Calculated properties

With r2SCAN, we obtain for Ca3 Se2 Te1 (space group P-3m1) (pressure: 1 GPa) a dilatation ΔV/V of -2.003 %. Calculations on ordered Sc<sub>0.5</sub>Al<sub>0.5</sub>N (space group P-4m2) (pressure: 1.5 GPa) with PBEsol yield a dilatation ΔV/V of -0.865 %. Calculations on Al2 As2 Ga1 P1 (space group P3m1) (pressure: 1 GPa) with r2SCAN yield a dilatation ΔV/V of -1.223 %. With r2SCAN, we obtain for IrIn<sub>6</sub> intermetallic (space group P4/mmm) (pressure: 2 GPa) a dilatation ΔV/V of -3.080 %. With HSE06+D3, we obtain for CIN (space group R3m) (at 4 GPa) a dilatation ΔV/V of -26.49 %. Calculations on α-AgGaO<sub>2</sub> (space group R-3m) (pressure: 10 GPa) with r2SCAN yield a dilatation ΔV/V of -5.474 %. Calculations on TaAg<sub>2</sub>Cu<sub>3</sub> intermetallic (space group P4mm) (pressure: 16 GPa) with r2SCAN yield a dilatation ΔV/V of -8.439 %. Calculations on Al1 B2 N3 (space group P3m1) (pressure: 5 GPa) with r2SCAN yield a dilatation ΔV/V of -1.633 %. Calculations on Ag1 As2 In3 S2 (space group P-4m2) (pressure: 1.5 GPa) with HSE06 yield a dilatation ΔV/V of -2.481 %. With r²SCAN+D3(BJ), we obtain for Hf1 Mo1 S3 Te1 (space group P3m1) (pressure: 1 GPa) a dilatation ΔV/V of -2.417 %. Calculations on MgScNO (space group P4/mmm) (at 2.5 GPa) with r2SCAN yield a dilatation ΔV/V of -1.278 %. Calculations on Al6P5As (space group P3m1) (at 1 GPa) with r2SCAN yield a dilatation ΔV/V of -1.099 %.